When monoclinic Ba2CaCdTi2Se8 (Pm, No. 6) is calculated with HSE06 (remark: doubtful: it includes the strain energy of another functional's geometry), the alloy formation enthalpy from the P21/m parent compounds BaCdTiSe4 and BaCaTiSe4 is 20.76 meV/atom.